Crystal & System & Functional & Remark & Energy of the molecule beside the bond before it reacts (relative to the free gas and the empty glass) [eV] \\
\hline
amorphous Si4O5N2 & reaction Si-O + HF → Si-F + H-O of one molecule with one Si-O bond, at one 1.65 Å bond picked for a low product, with the attacked Si bonded to 2 O and 2 N, and the leaving O to 2 Si at an angle of 91° to the bond & rev-vdW-DF2 on r2SCAN+rVV10 geometries & not checked against measurements; a learned potential made the glass & -0.02 \\
amorphous Al3O3N & reaction Al-O + H2O → Al-OH + H-O of one molecule with one Al-O bond, at one 1.85 Å bond picked for a low transition state, with the attacked Al bonded to 4 O and 1 N, and the leaving O to 3 Al at angles of 132° and 139° to the bond & PBE0-D3(BJ) on r2SCAN+rVV10 geometries & not checked against measurements; a learned potential made the glass; other bonds change too; the search is unsure in glasses with a metal & -0.13 \\
silicon-rich amorphous SiN:H containing 13 at.% hydrogen (modeled as Si$_{52}$N$_{56}$H$_{16}$) & reaction Si-Si + H2O → Si-OH + H-Si of one molecule with one Si-Si bond, at one representative 2.58 Å bond, attacked Si coordinated to 3 N and 1 Si, leaving Si coordinated to 3 N and 1 Si at 100°, 117° and 123° to that bond & PBE0-D3(BJ) on r2SCAN+rVV10 geometries & not checked against measurements; the glass is a bond-switching model & 0.14 \\
porous methylated silica glass (SiCOH) containing two CH3 groups per three Si (modeled by Si$_{27}$C$_{18}$O$_{45}$H$_{54}$) & reaction Si-O + H2O → Si-OH + H-O of one molecule with one Si-O bond, single 1.61 Å bond picked for low TS energy, attacked Si 4-fold coordinated by O, leaving O 2-fold coordinated by Si, bond angle at that O 133° & rev-vdW-DF2 on r2SCAN+rVV10 geometries & not checked against measurements; the glass is a bond-switching model & -0.38 \\
amorphous Si$_{36}$N$_{22}$C$_{28}$H$_{54}$ (SiCN:H, [H] = 39 at.%) & reaction Si-CH3 + NH3 → Si-NH2 + CH4 of one molecule with one Si-CH3 bond, a single 1.86 Å bond, picked for its low TS energy, between the attacked Si (bound to 2 N, 2 C) and the leaving C (bound to 3 H, 1 Si, angles to the bond 110°, 111°, 112°) & PBE0-D3(BJ) on r2SCAN+rVV10 geometries & not checked against measurements; the glass is a bond-switching model & -0.37 \\
amorphous Hf$_{2}$Si$_{2}$O$_{5}$N$_{2}$ network & reaction Hf-N + H2O → Hf-OH + H-N of one molecule with one Hf-N bond, at one 2.17 Å bond picked as typical, with the attacked Hf bonded to 3 N and 5 O, and the leaving N to 1 Si and 3 Hf at angles of 90°, 109° and 125° to the bond & r2SCAN on r2SCAN+rVV10 geometries & not checked against measurements; a learned potential made the glass; other bonds change too; the search is unsure in glasses with a metal & -0.03 \\
fluorosilicate glass (SiOF) with 7% F (modelled as Si36F8O68) & reaction Si-F + HF → Si-F + HF of one molecule with one Si-F bond, at one 1.58 Å bond picked as typical, with the attacked Si bonded to F at 1.58, O at 1.60, O at 1.60 and O at 1.61 Å, and the leaving F to 1 Si & r2SCAN+rVV10 & not checked against measurements; the glass is a bond-switching model & -0.44 \\
amorphous Si$_{2}$N$_{2}$O network & reaction Si-O + H2O → Si-OH + H-O of one molecule with one Si-O bond, for one 1.63 Å Si–O bond selected for low transition-state energy, attacked Si coordinated by 3 O and 1 N, leaving O by 2 Si, Si–O–Si angle 122° & PBE0-D3(BJ) on r2SCAN+rVV10 geometries & not checked against measurements; a learned potential made the glass & -0.58 \\
amorphous GeS$_{2}$ network & reaction Ge-S + HF → Ge-F + H-S of one molecule with one Ge-S bond, single typical site: bond length 2.26 Å, Ge under attack with 4 S neighbors, departing S with 2 Ge neighbors and a bond angle of 82° & rev-vdW-DF2 on r2SCAN+rVV10 geometries & not checked against measurements; a learned potential made the glass & 0.06 \\
amorphous SiOCN with 11% H (modelled as Si40O40N18C10H14) & reaction Si-N + H2O → Si-OH + H-N of one molecule with one Si-N bond, at one 1.68 Å bond picked for a low transition state, with the attacked Si bonded to 3 O and 1 N, and the leaving N to 1 H and 2 Si at angles of 118° and 125° to the bond & r2SCAN+rVV10 & not checked against measurements; the glass is a bond-switching model & -0.67 \\
amorphous Si$_{3}$N$_{4}$ network & reaction Si-N + H2 → Si-H + H-N of one molecule with one Si-N bond, one representative bond, d(Si–N) = 1.74 Å, forming ∠Si–N–Si = 93° and 145°, attacked Si bound to 4 N, leaving N to 3 Si & r2SCAN on r2SCAN+rVV10 geometries & not checked against measurements; a learned potential made the glass & 1.38 \\
amorphous Zr$_{2}$Al$_{2}$O$_{7}$ network & reaction Al-O + H2O → Al-OH + H-O of one molecule with one Al-O bond, local environment of one typical 2.08 Å bond: 5 O around the attacked Al, 2 Al and 2 Zr around the departing O, with angles of 91°, 94° and 109° to the bond at the latter & r2SCAN on r2SCAN+rVV10 geometries & not checked against measurements; a learned potential made the glass; other bonds change too; the search is unsure in glasses with a metal & 1.14 \\
carbon-doped oxide (SiCOH) with one CH3 for every three Si (amorphous Si$_{30}$C$_{10}$O$_{55}$H$_{30}$ model) & reaction Si-O + NH3 → Si-NH2 + H-O of one molecule with one Si-O bond, single 1.62 Å bond picked for low TS energy, attacked Si 4-fold coordinated by O, leaving O 2-fold coordinated by Si, bond angle at that O 122° & r2SCAN on r2SCAN+rVV10 geometries & not checked against measurements; the glass is a bond-switching model; the starting state may be no true minimum & -0.24 \\
amorphous Si$_{42}$C$_{10}$O$_{64}$ cell representing H-free SiOC with 9 at.% C & reaction Si-O + H2O → Si-OH + H-O of one molecule with one Si-O bond, breaking one 1.68 Å bond picked so that both TS and product lie low in energy, where the target Si bonds to 3 O and 1 C and the outgoing O has 2 bonds to Si meeting at 125° & rev-vdW-DF2 on r2SCAN+rVV10 geometries & not checked against measurements; the glass is a bond-switching model & -0.50 \\
B-doped silica glass with B/Si = 4/15 (simulated as Si$_{30}$B$_{8}$O$_{72}$) & reaction B-O + H2O → B-OH + H-O of one molecule with one B-O bond, local environment of one typical 1.36 Å bond: 3 O around the attacked B, 1 B and 1 Si around the departing O, with a 125° bond angle at the latter & PBE0-D3(BJ) on r2SCAN+rVV10 geometries & not checked against measurements; the glass is a bond-switching model & -0.37 \\
amorphous As$_{2}$Se$_{3}$ network & reaction As-As + H2O → As-OH + H-As of one molecule with one As-As bond, at one 2.55 Å bond picked as typical, with the attacked As bonded to 2 Se and 1 As, and the leaving As to 2 Se and 1 As at angles of 101° and 103° to the bond & r2SCAN+rVV10 & not checked against measurements; a learned potential made the glass & -0.65 \\
hydrogenated amorphous silicon nitride (a-SiN:H, 20 at.% H, Si$_{44}$N$_{62}$H$_{26}$ supercell) & reaction Si-N + H2 → Si-H + H-N of one molecule with one Si-N bond, at one 1.78 Å bond selected for low product energy, attacked Si coordinated by 4 N, leaving N by 3 Si, Si–N–Si angles of 124° and 124° to the breaking bond & r2SCAN+rVV10 & not checked against measurements; the glass is a bond-switching model & 0.05 \\
OH-containing amorphous SiO$_{2}$ (OH/Si molar ratio 1/6, cell composition Si$_{36}$O$_{75}$H$_{6}$) & reaction Si-OH + NH3 → Si-NH2 + H2O of one molecule with one Si-OH bond, for a single site chosen for its low-energy transition state, bond length 1.61 Å, the Si under attack bound to 4 O and the departing O to 1 H and 1 Si at 125° to that bond & PBE0-D3(BJ) on r2SCAN+rVV10 geometries & not checked against measurements; the glass is a bond-switching model; other bonds change too & -0.29 \\
amorphous LaAlO3 & reaction La-O + H2O → La-OH + H-O of one molecule with one La-O bond, at one 2.5 Å bond picked as typical, with the attacked La bonded to 8 O, and the leaving O to 1 Al and 3 La at angles of 92°, 98° and 104° to the bond & rev-vdW-DF2 on r2SCAN+rVV10 geometries & not checked against measurements; a learned potential made the glass; other bonds change too; the search is unsure in glasses with a metal & -0.41 \\
amorphous ZrSiO$_{4}$ network & reaction Si-O + H2O → Si-OH + H-O of one molecule with one Si-O bond, local environment of one typical 1.67 Å bond: 4 O around the attacked Si, 1 Si and 2 Zr around the leaving O, whose remaining bonds make 126° and 129° with that bond & r2SCAN+rVV10 & not checked against measurements; a learned potential made the glass; other bonds change too; the search is unsure in glasses with a metal & -1.15 \\
amorphous SiO$_{2}$ network & reaction Si-O + H2O → Si-OH + H-O of one molecule with one Si-O bond, single typical site: bond length 1.63 Å, Si under attack with 4 O neighbors, departing O with 2 Si neighbors and a bond angle of 126° & r2SCAN+rVV10 & not checked against measurements; a learned potential made the glass & -0.51 \\
amorphous SiBCN (hydrogen content 8 at.%, cell composition Si$_{28}$B$_{24}$N$_{54}$C$_{8}$H$_{10}$) & reaction B-C + H2O → B-OH + H-C of one molecule with one B-C bond, one representative bond, d(B–C) = 1.55 Å, attacked B bound to 2 N + 1 C, leaving C to 2 B + 2 Si, angles to the bond at C = 99°, 111°, 118° & r2SCAN on r2SCAN+rVV10 geometries & not checked against measurements; the glass is a bond-switching model; this glass's gap and easiest reactions may be those of defects & -0.43 \\
hydrogenated amorphous silicon carbide (SiC:H) with 42% H (modelled as Si40C44H60) & reaction Si-C + H2O → Si-OH + H-C of one molecule with one Si-C bond, at one 1.9 Å bond picked for a low transition state, with the attacked Si bonded to 4 C, and the leaving C to 4 Si at angles of 86°, 121° and 122° to the bond & r2SCAN on r2SCAN+rVV10 geometries & not checked against measurements; the glass is a bond-switching model & -0.10 \\
amorphous MgSiO3 & reaction Si-O + NH3 → Si-NH2 + H-O of one molecule with one Si-O bond, at one 1.61 Å bond picked as typical, with the attacked Si bonded to 4 O, and the leaving O to 1 Si and 3 Mg at angles of 82°, 99° and 113° to the bond & PBE0-D3(BJ) on r2SCAN+rVV10 geometries & not checked against measurements; a learned potential made the glass; other bonds change too; the search is unsure in glasses with a metal & 0.74 \\
amorphous Zn$_{2}$SiO$_{4}$ network & reaction Zn-O + H2O → Zn-OH + H-O of one molecule with one Zn-O bond, one representative scissile bond (1.96 Å), attacked Zn centre bound to 4 O, leaving-group O bound to 1 Si and 2 Zn at 113° and 121° to the scissile bond & r2SCAN+rVV10 & not checked against measurements; a learned potential made the glass; other bonds change too; the search is unsure in glasses with a metal & -0.41 \\
BPSG dielectric containing three boron and two phosphorus atoms per 14 silicon atoms (represented by Si$_{28}$B$_{6}$P$_{4}$O$_{75}$) & reaction Si-O + H2 → Si-H + H-O of one molecule with one Si-O bond, single typical site: bond length 1.62 Å, Si under attack with 4 O neighbors, departing O with 2 Si neighbors and a bond angle of 143° & r2SCAN+rVV10 & not checked against measurements; the glass is a bond-switching model & 0.01 \\
amorphous sp²-bonded BN & reaction B-N + HF → B-F + H-N of one molecule with one B-N bond, at one 1.48 Å bond picked for a low transition state, with the attacked B bonded to 3 N, and the leaving N to 3 B at angles of 102° and 143° to the bond & rev-vdW-DF2 on r2SCAN+rVV10 geometries & not checked against measurements; the glass is a bond-switching model & -0.51 \\
amorphous InGaZnO$_{4}$ network & reaction Zn-O + H2O → Zn-OH + H-O of one molecule with one Zn-O bond, for one 2.05 Å bond chosen for a low-energy transition state, attacked Zn bonded to 4 O, leaving O bonded to 2 Ga and 2 Zn at 99°, 113° and 126° to that bond & r2SCAN+rVV10 & not checked against measurements; a learned potential made the glass; other bonds change too; the search is unsure in glasses with a metal & -1.21 \\
phosphosilicate glass (PSG) with P:Si = 1:8 (Si$_{32}$P$_{4}$O$_{74}$ model) & reaction P-O + HCl → P-Cl + H-O of one molecule with one P-O bond, at one P–O–Si linkage of 143° chosen for a low-energy product, scissile bond 1.58 Å, 4 O around the attacked P, 1 P and 1 Si around the leaving O & r2SCAN on r2SCAN+rVV10 geometries & not checked against measurements; the glass is a bond-switching model & 0.13 \\
organosilicate glass (SiCOH) with 25% of its bridges as Si-CH$_{2}$-Si (Si$_{32}$C$_{16}$O$_{48}$H$_{32}$ model) & reaction Si-O + H2O → Si-OH + H-O of one molecule with one Si-O bond, for one representative 1.64 Å Si–O bond, attacked Si coordinated by 2 O and 2 C, leaving O by 2 Si, Si–O–Si angle 131° & r2SCAN+rVV10 & not checked against measurements; the glass is a bond-switching model & -0.59 \\
amorphous Ta$_{3}$N$_{5}$ network & reaction Ta-N + H2O → Ta-OH + H-N of one molecule with one Ta-N bond, for one 2.06 Å Ta–N bond chosen for its low-energy transition state, attacked Ta coordinated by 6 N, leaving N by 3 Ta, Ta–N–Ta angles 103° and 119° to that bond & r2SCAN+rVV10 & not checked against measurements; a learned potential made the glass; other bonds change too; the search is unsure in glasses with a metal & -0.65 \\
amorphous TiO$_{2}$ network & reaction Ti-O + HF → Ti-F + H-O of one molecule with one Ti-O bond, single 1.78 Å bond picked for low TS energy, attacked Ti 5-fold coordinated by O, leaving O 2-fold coordinated by Ti, bond angle at that O 131° & PBE0-D3(BJ) on r2SCAN+rVV10 geometries & not checked against measurements; a learned potential made the glass; other bonds change too; the search is unsure in glasses with a metal; the energy may include a settling of the glass & -0.17 \\